Simulation summary

CsUP2O8 (C2/m)
functional: r²SCAN+U
electron effective mass along the b axis: 2.1 m₀
a-axis electron effective mass: 7.2 m₀

Ni2FeW (I-4m2)
functional: r²SCAN
absorption cross section per particle volume (C_abs/V) for a small sphere immersed in water, 400 to 700 nm: 7.3 μm²/μm³
absorption cross section per particle volume (C_abs/V) for a small sphere immersed in water, 700 to 1350 nm: 3.7 μm²/μm³